Computed values

HSE06 predicts that oxygen vacancy occupied by two hydrogen atoms in low-density amorphous InGaZnO$_{4}$ (4.75 g/cm³) (site average) (remark: a learned potential made the glass; not checked against measurements) has an energy of reaction per H for incorporation of H from H$_{2}$ gas into the vacancy, q = 0 before and 0 after filling, E$_{F}$ at CBM (negative = exothermic) of 0.13 eV and an energy of reaction per H for incorporation of H from H$_{2}$ gas into the vacancy, q = +2 before and 0 after filling, E$_{F}$ at CBM (negative = exothermic) of -0.30 eV.